Calculated properties

Crystal; Symmetry; Case; Method; Remark; Result
a-InGaZnO4 (low density, 5.53 g/cc); -; "Zn atom (bonded to 4 O; 3.33 Å from the defect) at an O vacancy (charge 0; the missing O was bonded to 1 In, 1 Ga and 1 Zn; nearest metals Zn at 2.2 Å, In at 2.2 Å, Ga at 2.6 Å, Zn at 3.2 Å and Zn at 3.3 Å)"; LAK on r²SCAN geometries; "such values missed their lab check; a learned potential made the glass; it may ionize in a larger cell"; quadrupole coupling C_Q of ⁶⁷Zn 8.2 MHz
*CH2CHC(CCH)CHC + *O → *CHCHC(CCH)CHC + *OH on Ru(10-15); -; -; r²SCAN+rVV10//rev-vdW-DF2; the same calculation in rev-vdW-DF2 missed its lab check; activation barrier from the separately adsorbed reactants 1.80 eV
wurtzite ZnO; P63mc; Ag migration by the interstitial mechanism, path: the lowest for long-range travel within one plane, charge +1; HSE06; "a rival form or path lies close; not checked against measurements"; "lowest principal value of the saddle's elastic dipole less the ground state's orientation average (positive if it expands the crystal) 2.0 eV; middle principal value of the saddle's elastic dipole less the ground state's orientation average (positive if it expands the crystal) 2.9 eV; highest principal value of the saddle's elastic dipole less the ground state's orientation average (positive if it expands the crystal) 3.0 eV"
NH2- and H-covered AlN(10-10), each outermost Al bearing one NH2 and each outermost N one H; -; reaction N-H* + AlMe2Cl → N-AlMeCl* + CH4 (first ligand exchange), 0.93 nm² cell; ωB97M-V//r²SCAN+rVV10; r2SCAN+rVV10 missed its lab check on barriers; "activation barrier (from the adsorbed state) 1.44 eV; transition-state energy (relative to the separated reactants) -0.37 eV; reverse barrier (from the adsorbed products) 2.37 eV"
dimer-reconstructed Si(100)-(2×1) surface with each dimer atom capped by one F; -; "etch step (*Si)SiF3 + F2(g) → *SiF + SiF4(g) (F2 breaking the last Si-Si back bond; once the site has reacted with 2 F2; Ge in place of one of the site's Si neighbours), 1.18 nm² cell"; r²SCAN+rVV10; not checked against measurements; reaction energy (from the separated reactants to the separated products) -7.58 eV
amorphous In-Ga oxide (In:Ga = 1:1); -; O atom (neighbours Ga at 1.84 Å (which has 5 O), In at 2.10 Å (5 O), In at 2.14 Å (6 O)), defect-free, quenched sample 2; r²SCAN ΔSCF; "not checked against measurements; a learned potential made the glass"; core-level O 1s binding-energy shift (relative to its element's mean in the defect-free film) 0.12 eV
indium zinc oxide (amorphous, 1 In per 2 Zn); -; O atom (bonded to 1 In and 3 Zn at 1.92 to 2.09 Å), defect-free, quenched sample 1; LAK on r²SCAN geometries; "such values missed their lab check; a learned potential made the glass"; quadrupole coupling C_Q of ¹⁷O 1.29 MHz
Si2ON2 (disilicon dinitride oxide); Cmc2_1; substitutional zinc impurity at the silicon site; DD-RSH-CAM; the host's gap may be too wide; "transition level above valence band (-1/-2) 3.01 eV; transition level below conduction band (-1/-2) 5.10 eV"
N diffusion into the Ir(111) surface; -; 1.7 N atoms/nm², from its most stable site on the surface to that up to 2.15 Å deep; r²SCAN+rVV10 on rescaled rev-vdW-DF2 geometries; -; overall barrier (without zero-point energy) 2.11 eV
H-terminated Si(001)-(2×1) with a subsurface C neighbour (one atom, just below the reaction site); -; "reaction Si2H6(g) + H* → SiH3* + SiH4(g) (exchange with a surface group; the molecule's Si atom gives one of its own H atoms to the leaving group, and takes the surface's) at a surface Si atom, 2.36 nm² cell"; rev-vdW-DF2//r²SCAN+rVV10; not checked against measurements; "activation barrier (from the adsorbed state) 1.81 eV; transition-state energy (relative to the separated reactants) 1.49 eV; reverse barrier (from the adsorbed products) 1.84 eV; overall barrier (largest rise from any state to a later one, desorption included) 1.81 eV"
gas-phase dissociative electron attachment e⁻ + SiCl4(PMe3) → SiCl4⁻ + PMe3; -; -; r²SCAN-D4//ωB97X-D3(BJ); not checked against measurements; thermochemical threshold energy at 0 K -0.61 eV
alpha-aluminum oxide; R-3c; copper interstitial defect, charge 0, spin 1/2, about C1 symmetry, nucleus: Cu with 6 O at 2.01 to 2.35 Å and 2 Al at 2.12 to 2.28 Å, part of the defect, 2.12 Å from the atom with the most spin; HSE06; this charge is never the stable one; "net spin on the atom (in its Voronoi cell) 0.231 electrons; net s spin on the atom (in its PAW sphere) 0.101 electrons; net p spin on the atom (in its PAW sphere) 0.031 electrons; net d spin on the atom (in its PAW sphere) 0.016 electrons"